Calculated properties

ordered Sn0.1Ge0.1Si0.8 (space group R3m), neutral V_{Si} (site 8 of 8), 30-atom supercell, elemental reference states | r2SCAN (remark: doubtful: it includes the strain energy of another functional's geometry) | defect formation energy 3.32 eV
W4S3Se5 (space group P3m1), neutral W vacancy (site 2 of 4), 36-atom cell, from the pure elements | vdW-DF-cx (remark: doubtful: it includes the strain energy of another functional's geometry) | defect formation energy 5.06 eV
β-Si3N4 (space group P63/m), neutral Si interstitial, 28-atom cell, Si-rich | optB86b-vdW (remark: doubtful: it includes the strain energy of another functional's geometry) | defect formation energy 6.03 eV
Al2GaAsSb2 (space group P1), neutral Ga_{i}, 24-atom supercell, elemental reference states | MACE-MPA-0 (machine-learned potential) | defect formation energy 1.28 eV
MoTiS2Se2 (space group P3m1), neutral V_{Se} (next to 3 Mo), 24-atom supercell, elemental reference states | r2SCAN+D3(BJ) | defect formation energy 3.38 eV
Bi3GaSc2 (space group P-6m2), neutral V_{Bi} (6-fold site), 24-atom supercell, elemental reference states | WC (remark: doubtful: it includes the strain energy of another functional's geometry) | defect formation energy 2.78 eV
Al3GaN4 (space group Pm-3m), neutral Ga-on-Al antisite, 32-atom cell, from the pure elements | PBE (remark: doubtful: it includes the strain energy of another functional's geometry) | defect formation energy 2.64 eV
zinc-blende cadmium sulphide, neutral V_{S}, S-rich case, periodic cell with 32 atoms | PBEsol | defect formation energy 2.83 eV
ordered Na0.6K0.4F (space group R-3m), neutral V_{F} (site 2 of 3), 30-atom supercell, elemental reference states | PBEsol | defect formation energy 6.40 eV
alpha-gallium germanium telluride, neutral Te_{Ge}, 24-atom supercell, elemental reference states | r2SCAN+D3(BJ) | defect formation energy 1.73 eV
NbC (space group I4/mmm), neutral C vacancy, under +1.6% of biaxial strain in the (001) plane, 32-atom cell, Nb-rich | PBE | defect formation energy -1.06 eV
rock-salt ScN (space group Fm-3m), neutral Sc vacancy, 32-atom cell, Sc-rich | LDA (remark: doubtful: it includes the strain energy of another functional's geometry) | defect formation energy 10.23 eV
GeSi2O6 (space group C2), neutral V_{Si}, 36-atom supercell, elemental reference states | PBE (remark: doubtful: it includes the strain energy of another functional's geometry) | defect formation energy 15.54 eV
CoNi3Si8 (space group Pmmm), neutral Ni vacancy (site 1 of 2), 24-atom cell, from the pure elements | SevenNet-l3i5 (machine-learned potential) | defect formation energy 1.43 eV
Mg6LuSc (space group P-6m2), neutral Mg vacancy (site 2 of 2), 24-atom cell, from the pure elements | revPBE (remark: doubtful: it includes the strain energy of another functional's geometry) | defect formation energy 1.35 eV
Hf2CN (space group R-3m), neutral V_{C}, 32-atom supercell, elemental reference states | r2SCAN (remark: doubtful: it includes the strain energy of another functional's geometry) | defect formation energy 2.19 eV
CoV2O6 (space group C2/m), neutral V vacancy, 27-atom cell, from the pure elements | PBEsol (remark: doubtful) | defect formation energy 8.97 eV
HfSi2N4 (space group Pm), neutral N vacancy (site 2 of 8), 28-atom cell, from the pure elements | PBE (remark: doubtful: it includes the strain energy of another functional's geometry) | defect formation energy 3.20 eV
Ga3InTe2S2 (space group P3m1), neutral S_{Te} (site 1 of 2), 32-atom supercell, elemental reference states | r2SCAN+D3(BJ) | defect formation energy -0.83 eV
SnSSe (space group R3m), neutral S_{Sn} (site 1 of 2), 24-atom supercell, elemental reference states | PET-OMat-S (machine-learned potential) | defect formation energy 2.60 eV
LiPd2Mn (space group Fm-3m), neutral V_{Li}, 32-atom supercell, elemental reference states | optB88-vdW (remark: doubtful: it includes the strain energy of another functional's geometry) | defect formation energy 1.66 eV
CuAu-ordered Ga2SbAs (space group P-4m2), neutral Ga-on-Sb antisite, 32-atom cell, from the pure elements | PBE | defect formation energy 1.17 eV
ScTaO4 (space group Cmmm), neutral Sc-on-Ta antisite, under -1.6% of biaxial strain in the (001) plane ({001} on the underlying tetragonal axes), 24-atom cell, from the pure elements | PBEsol | defect formation energy 3.35 eV
InBiSb2Te6 (space group Imm2), neutral V_{Te} (site 6 of 6), 30-atom supercell, elemental reference states | PET-OMat-S (machine-learned potential) | defect formation energy -0.50 eV